Simulation summary

DFT-LDA predicts that F4 Fe1 K1 Na1 in Fmm2 has a largest spin moment on one atom of 3.697 μB.

PBE+D3(BJ) predicts that a 2D form of Ga1 In1 Se2 has an ionization energy of 5.57 eV.

SevenNet-0 (machine-learned potential) predicts that C2 Hf1 O8 Zr1 in I-4m2 has a shear modulus (Hill average) of 75.17 GPa, a Young's modulus (Hill average) of 199.1 GPa, an elastic constant C11 of 333.6 GPa, an elastic constant C12 of 33.38 GPa, an elastic constant C13 of 134.3 GPa and an elastic constant C33 of 530.5 GPa.

GGA-PBEsol gives Cu1 Ga1 Li6 in P-6m2 an energy of formation of -0.07 eV/atom.